Crystal, Space group, Case, experiment, Theory, Result
monoclinic Mg2BN2Br, "C2/c, #15", -, -, DFT-HSE06, E_f -1.15 eV atom⁻¹
rhombohedral Sn2O3, "R-3, #148", -, -, rev-vdW-DF2, net spin moment 0.00 μ_B/atom
tetragonal YNiBC, "P4/nmm, #129", -, -, DFT-r2SCAN, net spin moment 0.00 μ_B/atom
Sr2SF2, P-3m1, -, -, DFT-HSE06, computed bandgap energy 4.62 eV
orthorhombic ZnGaAlO4, "Imma, #74", -, -, first-order quasi-harmonic phonons in HSE06 (with r2SCAN's k-mesh correction), degree of cancellation of the positive part of the thermal expansion by negative-γ phonon modes at room temperature with the HSE06 hybrid functional 0.00 %
orthorhombic ZrAu, "Cmcm, #63", (101) surface, -, r2SCAN+rVV10, work function Φ 4.25 eV
hexagonal LuGaO3, "P6_3cm, #185", -, -, DFT-r2SCAN, cell volume per atom 11.8 Å³/atom
beta-Ga2Se3, -, -, Ga2Se3 (phase not stated): cohesive energy 3.37 eV per atom (heats of formation), DFT-r2SCAN, ρ_calc 4.95 g cm⁻³; energy above the convex hull of competing phases -21 meV/atom; crystal binding energy relative to isolated atoms 3.36 eV atom⁻¹
tetragonal Hf2Si, "I4/mcm, #140", (112) surface, -, DFT-r2SCAN, work function Φ 3.53 eV
orthorhombic Mg2HgTe3, "Imm2, #44", -, -, DFT-r2SCAN, bulk elastic modulus 38 GPa
Ca2Ge, Pnma, -, -, DFT-r2SCAN, ρ_calc 3.04 g cm⁻³; energy above the convex hull of competing phases -74 meV/atom; crystal binding energy relative to isolated atoms 3.41 eV atom⁻¹
rhombohedral Gd6WO12, "R-3, #148", -, -, Boltzmann equation in r2SCAN, "coherence fraction κC/(κP + κC) at room temperature from r2SCAN BTE calculations 11.02 %; mean relative phonon linewidth at room temperature (BTE, r2SCAN) 2.57 %"
monoclinic PdSnSe3, "C2/m, #12", -, -, r2SCAN+rVV10, E_f -0.37 eV atom⁻¹
tetragonal Ca5Ni2P, "I4/mcm, #140", -, -, DFT-r2SCAN, G 22 GPa; modulus of elasticity in tension 56.3 GPa
monoclinic Ca2MgIrO6, "P2_1/c, #14", -, -, DFT-r2SCAN, ρ_calc 5.70 g cm⁻³; energy above the convex hull of competing phases -42 meV/atom; crystal binding energy relative to isolated atoms 5.31 eV atom⁻¹
fersmite (CaNb2O6), -, (310) surface, -, DFT-r2SCAN, surface energy per unit area 1.08 J m-2